Simulation summary

Within scalar-relativistic Hartree-Fock, a free pair of neutral magnesium and cesium atoms (lowest state identified, spin-unrestricted SCF) (remark: unlike r2SCAN's) is found to have an excess of α over β electrons at an interatomic distance of 1.3 Å of 3, an excess of α over β electrons at an interatomic distance of 1.6 Å of 3, an excess of α over β electrons at an interatomic distance of 1.8 Å of 3 and an excess of α over β electrons at an interatomic distance of 2 Å of 3.

Within r²SCAN, an In atom (neighbours O at 2.06, 2.19, 2.20 and 2.20 Å; nearest metal Zn at 3.00 Å; 2.22 Å from the defect) with the most spin in its sphere at an O vacancy (charge +1; the missing O was bonded to 1 In and 3 Zn; nearest metals Zn at 1.9 Å, Zn at 2.0 Å, In at 2.2 Å, Zn at 2.4 Å and Ga at 3.4 Å) in non-crystalline InGaZnO₄ (remark: a learned potential made the glass; it may ionize in a larger cell; this form is never the stable one in HSE06) is found to have a local s spin magnetization inside the PAW sphere of 0.145 electrons, a p-projected spin density integrated over the atomic PAW sphere of 0.046 electrons and a l = 2 spin population in the atom's PAW augmentation sphere of 0.001 electrons.

the surface reaction Ru(PF₂)₂(PF₃)₂_ads → Ru(PF₂)₂(PF₃)_ads + PF₃_ads over Ru(0001) was studied in RPBE//rev-vdW-DF2 (remark: this method puts whole depositions too far uphill; a ligand is bound by another atom than usual), where its energy change of the surface reaction, each species adsorbed on its own equals -0.28 eV.

Within PBEsol ΔSCF on r2SCAN+rVV10 geometries, an O atom (in C5HF6O2; bonded to C, and to Hf of the surface; one of 2 alike) of reacted hexafluoroacetylacetone (enol) (split into C5HF6O2 (on Hf) and H (on O)) on bare monoclinic HfO2(-111) (coverage 0.76 per nm²) (remark: not checked against measurements; other products may be lower; less sure, as electrons probably drifted into a level that the hole pulls down) is found to have a core-level O 1s binding-energy shift (relative to O bonded to C in gaseous Hhfac) of -1.52 eV.

Within B2GP-PLYP-D3(BJ)//ωB97X-D3(BJ), the gas-phase dissociation NbO(NH2)2 → Nb(NH2)2 + O (remark: not checked against measurements) is found to have a bond strength (BDE, 0 K) of 8.02 eV.

Within r2SCAN+rVV10, HfO₂:(La,Ta) in the polar Pca2₁ phase, on 12.5% and 12.5% of cation sites respectively (0 GPa, Hf₂₄La₄Ta₄O₆₄ quasirandom supercell, single configuration, single domain, 1-axis on the long axis, 3-axis on the polarization vector as defined from cubic fluorite) (remark: not checked against measurements; the polar phase is strongly distorted) is found to have an elastic stiffness coefficient c11 (Voigt notation) of 199 GPa, an elastic stiffness coefficient c22 (Voigt notation) of 350 GPa, an elastic stiffness coefficient c33 (Voigt notation) of 328 GPa, an elastic stiffness coefficient c23 (Voigt notation) of 124 GPa, an elastic stiffness coefficient c13 (Voigt notation) of 59 GPa and an elastic stiffness coefficient c12 (Voigt notation) of 84 GPa.

Al(C₂H₅)₃(ads) → Al(C₂H₅)₂(ads) + C₂H₅(ads) on mixed-terminated (Al/Ni) NiAl(110) was studied in harmonic transition-state theory on rev-vdW-DF2 (remark: this method missed its lab check on barriers), where its log₁₀ of the forward rate constant kf (s⁻¹) at 200 °C equals 11.1, its log₁₀ of the forward rate constant kf (s⁻¹) at 300 °C equals 11.5, its log₁₀ of the forward rate constant kf (s⁻¹) at 400 °C equals 11.8, its log10 of the reverse rate constant in s⁻¹ at 300 °C, per site at unit coverages equals 9.0 and its log10 of the reactive uptake coefficient per gas-surface collision at T = 300 °C equals 0.0.

a 4-atom Ag cluster on bare GaN(10-10) (lowest flat-lying form) was studied in r2SCAN+rVV10, where its d_min(Ag-Ag) in the cluster equals 2.62 Å, its distance to the nearest surface N atom equals 2.25 Å, its overall charge state of the cluster from Bader charge analysis equals 0.31 e, its net spin magnetisation of the cluster by Hirshfeld partitioning equals 0.0 μ_B and its cluster–support adhesion energy, E_adh (gas-phase cluster fixed in the adsorbed geometry as reference, positive for binding) equals 4.53 eV.

The reaction N-H* + Ru(EtCp)2 → N-Ru(EtCp)* + EtCpH (Ru(EtCp)2 = bis(ethylcyclopentadienyl)ruthenium) at a full inhibitor layer of butylamine (bound by BuNH2 → C4H11N*; 1.7 per nm²) on amorphous Si₃N₄ film surface with NH₂ and NH site densities of 4.3 and 4.3 nm⁻², respectively (1.16 nm² surface unit cell, gas-phase pressure of 10 Pa) was studied in transition-state theory on rev-vdW-DF2//r2SCAN+rVV10 (remark: not checked against measurements; an unconfirmed saddle; its edge-sharing tetrahedra may be unusually reactive; one patch of a glass that a learned potential made; the slab has a lower form; with estimated vibrations), where its Arrhenius activation energy for reaction from the adsorbed state (250 °C) equals 2.31 eV, its log10 of the surface reaction rate constant relative to the adsorbed state, k in s⁻¹, T = 250 °C equals -9.3, its log10 of the back-reaction rate constant in s⁻¹ at 250 °C equals 9.2 and its log10 of the reactive sticking probability at 250 °C equals -19.4.

Within transition-state theory on r2SCAN+rVV10 (no better than guessing on published processes), the initial uptake of tetrakis(ethylmethylamido)hafnium after the inhibitor acetylacetone (enol) (100 Pa; a layer with a one-molecule gap in each cell wherever it stays) on Cu(111) (clean) vs. a-SiO₂ (4.1 OH nm⁻²) (partial pressure of the precursor: 10 Pa) (remark: this method missed its lab check on sticking probabilities; first steps on ideal surfaces, not a film's selectivity; one patch of a glass that a learned potential made; the limits are for a further step that takes 1 s or no time; the slab has a lower form; this approach missed its lab check on selectivity; uptake on Cu(111) is rough; uptake on SiO2 may be too high) is found to have a lower bound on the base-10 logarithm of the uptake rate on Cu(111) relative to SiO₂ at 150 °C of -6.7, a lower bound on the base-10 logarithm of the uptake rate on Cu(111) relative to SiO₂ at 250 °C of -7.0, a lower bound on the base-10 logarithm of the uptake rate on Cu(111) relative to SiO₂ at 350 °C of -7.1, an upper bound on log10 of the uptake-rate ratio, Cu(111) to SiO₂, at 150 °C of 0.0, an upper bound on log10 of the uptake-rate ratio, Cu(111) to SiO₂, at 250 °C of 0.0 and an upper bound on log10 of the uptake-rate ratio, Cu(111) to SiO₂, at 350 °C of -0.1.

Within ωB97M-V/C-PCM//B3LYP-D4, aqueous Ge-H bond breaking on germanium (Ge(GeH₃)₂(OH)-H cluster) with HF as the etching species (adduct-free direct pathway, 1 M etchant, 3 added explicit waters) (remark: this method missed its lab check) is found to have a ΔG of the reactant complex vs. separated reactants (25 °C) of 25.3 kJ/mol, a relative Gibbs free energy of the TS for Ge–F formation, Ge–H cleavage and H transfer at 25 °C (separated reactants = 0) of 129.0 kJ/mol and a Gibbs free energy of the product complex relative to the separated reactants at 25 °C of 0.3 kJ/mol.

Within PBEsol on rescaled r2SCAN geometries, mode I cleavage on (0001) in SiC (space group P6₃mc) (4H polytype, cleaved between atomic layers 1.89 Å apart, giving one Si-terminated and one C-terminated surface) (remark: not checked against measurements) is found to have a maximum traction under rigid separation (estimated at the r2SCAN peak-traction opening) of 55.6 GPa.